| crystal | case | method | remark | C–H bond length [Å] | perpendicular height above the outermost heavy atom of the adsorbate-free substrate [Å] |
|---|---|---|---|---|---|
| β-Si$_3$N$_4$(0001) termination carrying 6.0 OH + 6.0 NH per nm² | C atom (in C12H33N4Zr; bonded to 3 H and N; C-N 1.44 Å; one of 3 alike) of reacted Zr(NEtMe)4 (turned into C12H33N4Zr (with H from the slab, on O)), adsorption density 0.67 nm⁻² | r2SCAN+rVV10 | the surface is metastable, as it has a lower form; other products may be lower | 1.10 | 1.4 |